Computed values

Mg-doped layered hexagonal ZnO (16.7% of cation sites, layers held flat) (clamped to the wurtzite phase's (0001) plane at +1% biaxial strain, one quasi-random Zn40Mg8O48 cell) was studied in PBEsol (remark: not checked against measurements), where its unit-cell parameter a equals 3.269 angstrom and its cell length c equals 4.745 angstrom.